Calculated properties

r2SCAN meta-GGA run on HoFeC2 (Amm2, no. 38), neutral V(C), μ_C at the C-rich limit finished: E_form = 1.21 eV
r2SCAN meta-GGA run on BaCuF6 (R-3m, no. 166), neutral V(Ba), μ_Ba at the Ba-rich limit (remark: Another defect let the crystal relax to a form that is 7 meV per atom lower, so the crystal may be unstable, though in a metal so small a gain may come from the sampling of k-points) finished: E_form = 14.31 eV
r2SCAN meta-GGA run on NdIr2Si2 (I4/mmm, no. 139), neutral V(Nd), μ_Nd at the Nd-rich limit finished: E_form = 4.32 eV
r2SCAN meta-GGA run on Al7C3N3 (P63mc), neutral Al vacancy, site 2b at 1/3 2/3 0.36, Al-rich finished: E_form = 0.53 eV
r2SCAN meta-GGA run on Ti2AlN (R3m, no. 160), neutral V(Al), μ_Al at the Al-rich limit finished: E_form = 3.19 eV
r2SCAN meta-GGA run on Sr3PdGa10O20 (C2/m, no. 12), neutral V(Sr), lattice site 2a (0 0 0), μ_Sr at the Sr-rich limit finished: E_form = 9.54 eV
r2SCAN meta-GGA run on tetragonal barium dioxide (I4/mmm, no. 139), neutral V(O), μ_O at the O-rich limit finished: E_form = 0.80 eV
r2SCAN meta-GGA run on SrPdIn4 (Cmcm), neutral Pd vacancy, Pd-rich finished: E_form = 1.71 eV
r2SCAN meta-GGA run on Ir3Sn7 (Im-3m, no. 229), neutral V(Ir), μ_Ir at the Ir-rich limit finished: E_form = 2.63 eV
r2SCAN meta-GGA run on La3Pd4Zn4 (Immm, no. 71), neutral V(Pd), Wyckoff position 4i (0, 0, 0.22), Pd-rich limit finished: E_form = 1.79 eV
r2SCAN meta-GGA run on L21 Fe2MnSi, neutral V(Si), μ_Si at the Si-rich limit (remark: ends as Fe on Si's site beside a vacancy of Fe) finished: E_form = 3.16 eV
r2SCAN meta-GGA run on SbO(AsO4) (P212121), neutral As vacancy, As-rich finished: E_form = 9.44 eV
r2SCAN meta-GGA run on perovskite bismuth indate (Pna21, no. 33), neutral V(O), lattice site 4a (0.05 0.61 0.46), μ_O at the O-rich limit finished: E_form = 3.97 eV
r2SCAN meta-GGA run on Ge4Se3S (Pmn21, no. 31), neutral V(S), μ_S at the S-rich limit (remark: Another defect let the crystal relax to a form that is 28 meV per atom lower, so the crystal is unstable at 0 K, and these numbers are for the undistorted form) finished: E_form = 2.35 eV
r2SCAN+rVV10 run on Ho6CoTe2 (P-62m, no. 189), neutral V(Ho), 3f site (0.4, 0, 0), under Ho-rich conditions finished: E_form = 1.39 eV
r2SCAN meta-GGA run on witherite (barium carbonate) (Pnma, no. 62), neutral V(C), μ_C at the C-rich limit finished: E_form = 6.81 eV
r2SCAN meta-GGA run on Mn3B4 (Immm, no. 71), neutral V(Mn), lattice site 2a (0 0 0), μ_Mn at the Mn-rich limit finished: E_form = 2.18 eV
r2SCAN meta-GGA run on SmIr2Ge2 (P4/nmm), neutral Ge vacancy, site 2b at 0.75 0.25 0.5, Ge-rich finished: E_form = 1.30 eV
r2SCAN meta-GGA run on AgNO3 (R3c), neutral Ag vacancy, Ag-rich finished: E_form = 1.02 eV
r2SCAN+rVV10 run on Hg2ZnSe3 (Cc, no. 9), neutral V(Se), lattice site 4a (0.12 0.26 0.89), μ_Se at the Se-rich limit finished: E_form = 1.65 eV
r2SCAN meta-GGA run on Y2BiO2 (I4/mmm, no. 139), neutral V(Bi), μ_Bi at the Bi-rich limit finished: E_form = 1.08 eV
r2SCAN meta-GGA run on C14 HfAl2 (P63/mmc, no. 194), neutral V(Hf), μ_Hf at the Hf-rich limit finished: E_form = 3.08 eV
r2SCAN meta-GGA run on orthorhombic tungsten diphosphide, neutral V(P), lattice site 4a (0 0.43 0.88), μ_P at the P-rich limit finished: E_form = 3.27 eV
r2SCAN meta-GGA run on CaCuSeF (P4/nmm, no. 129), neutral V(Ca), μ_Ca at the Ca-rich limit finished: E_form = 4.91 eV